First-principles data

Zn_Si point defect close to the interface of amorphous SiO2 on amorphous InGaZnO4, a-SiO2 side, 5.3 Å from interface 1, site with 4 O nearest neighbors / HISS (remark: one site in one model; a metastable level in HSE06; involves a charge at which the stack's own anions bond to each other; the same calculation in HSE06 missed its lab check) / ε(0/-1) − E_VBM, a-InGaZnO4: 3.26 eV